Compound; Case; Method; Remark; Result
orthorhombic Hf0.5Zr0.5O2(100) on amorphous SiO2; mean line of the regular O atoms inside the amorphous SiO2 in a stack; HSE06 ΔSCF; "one small model of the interface; the alloy is an ordered stand-in; includes this model's interface dipole"; O 1s core-level shift (CLS) from the average BE inside the orthorhombic Hf0.5Zr0.5O2 layer 1.84 eV
amorphous In-Ga-Zn oxide (In:Ga:Zn = 2:3:1); hydroxyl's O at interstitial H (charge +1); LAK ΔSCF on r²SCAN geometries; "a learned potential made the glass; without the cell's charged background, about 0.2 eV higher per unit of positive charge; some sites include a lasting rearrangement of the glass"; "average O 1s binding energy shift of 8 sites with respect to the O average in the defect-free film 1.72 eV; shift in O 1s core-electron binding energy (ΔCEBE) from the O average of the film without defects, minimum of 8 sites 1.18 eV; O 1s core-level shift (CLS) from the mean O 1s BE of the defect-free film, maximum across 8 sites 2.20 eV"
amorphous In2O3; "O atom (neighbours In at 2.05 Å (which has 4 O), In at 2.12 Å (6 O), In at 2.20 Å (5 O); 2.12 Å from the defect) at an O vacancy (charge +2; the missing O was bonded to 4 In; nearest metals In at 2.2 Å, In at 2.5 Å, In at 2.9 Å, In at 3.0 Å and In at 3.6 Å)"; LAK ΔSCF on r²SCAN geometries; "not checked against measurements; a learned potential made the glass; without the cell's charged background, about 0.2 eV higher per unit of positive charge"; core-electron binding energy shift ΔCEBE of O 1s from the O mean in the defect-free film 0.58 eV
a-Al2O3-coated ZnO(11-20); "O atom (bonded to 1 Al at 1.77 Å and 2 Zn at 1.96 to 1.97 Å; 0.6 Å into the ZnO from the interface) in a stack"; HSE06 ΔSCF; "atoms' shifts narrowly missed their lab check; one small model of the interface"; ΔE_B(O 1s) referenced to the average line position inside the ZnO 0.00 eV
amorphous In-Ga-Zn oxide (In:Ga:Zn = 2:1:3); "O atom (neighbours Zn at 1.94 Å (which has 4 O), In at 2.04 Å (5 O), In at 2.05 Å (5 O); 3.08 Å from the defect) at an O vacancy (charge 0; the missing O was bonded to 2 In and 1 Zn; nearest metals Zn at 1.7 Å, In at 1.9 Å, In at 2.1 Å, In at 3.3 Å and Zn at 3.5 Å)"; LAK ΔSCF on r²SCAN geometries; "not checked against measurements; a learned potential made the glass; it may ionize in a larger cell"; core-electron binding energy shift ΔCEBE of O 1s from the O mean in the defect-free film -1.11 eV
a-Al2O3 on a-InGaZn4O7; "O atom (bonded to 2 Al at 1.73 to 1.78 Å and 1 Zn at 2.10 Å; 2.6 Å from the defect's centre; 0.2 Å into the amorphous InGaZn4O7 from the interface) at C on O's site with added H (charge -1; 1.6 Å into the amorphous InGaZn4O7 from the interface) in a stack"; HSE06 ΔSCF; "atoms' shifts narrowly missed their lab check; one small model of the interface; a lower structure may be missing"; ΔE_B(O 1s) referenced to the average line position inside the a-InGaZn4O7 layer without the defect -0.36 eV
Ga-Zn-O in the amorphous phase (Ga:Zn at. ratio 1:1); O atom (neighbours Ga at 1.83 Å (which has 4 O), Ga at 1.94 Å (5 O), Ga at 2.00 Å (5 O)), defect-free quenched configuration #1; r²SCAN ΔSCF; "not checked against measurements; a learned potential made the glass"; core-electron binding energy shift ΔCEBE of O 1s from the O mean in the defect-free film -0.03 eV
aminated m-HfO2(001) surface with bridging NH2 and bridging OH coverages of 3.8 and 3.8 nm⁻², respectively; O atom (bonded to C, and to 2 Hf of the surface) of intact adsorbed acetic acid, surface coverage 0.95 nm⁻²; r²SCAN ΔSCF on r²SCAN+rVV10 geometries; "not checked against measurements; the surface is metastable, as it has a lower form; at best metastable, as a reacted form is lower; a bond of the surface opens"; "O 1s core-electron binding energy shift (ΔCEBE) relative to O bound to C in an isolated AcOH molecule -2.26 eV; O 1s initial-state shift vs. C-bound O in AcOH(g) -0.17 eV; electronic relaxation part of the oxygen 1s XPS shift, referenced to O attached to C in AcOH vapour -2.09 eV"